Computed values

Task: estimate the HSE06 result for Ti3NbC2N2 [Pm].
Answer: average DOS within approximately ±0.4 eV of the Fermi level 0.281 states/eV per atom

Q: What does r2SCAN give for the point defect V_Pt× (12-fold site) in Pt5InGe [P4/mmm] (28-atom cell)?
A: The average DOS within approximately ±0.4 eV of the Fermi level is 0.384 states/eV per atom.